* extra H atom at an interstitial site near the amorphous Al₂O₃/amorphous InGa₃Zn₂O₈ interface, z = 5.7 Å into a-Al₂O₃ (z = 0 at interface 2), nearest bonded atoms 1 O at q = +1 and 2 Al at q = -1, εF = ε_VBM of a-InGa₃Zn₂O₈, μ set by molecular H₂: HSE06 (remark: one site in one model; its depth differs with its charge; not checked against measurements) ΔEf, charge state -1 4.65 eV
* gas-phase BF₃⁺ production via e⁻ + BF₃(OH₂) → BF₃⁺ + H₂O + 2e⁻: r2SCAN-D4//ωB97X-D3(BJ) (remark: not checked against measurements) 0 K thermochemical limit for the reaction 15.16 eV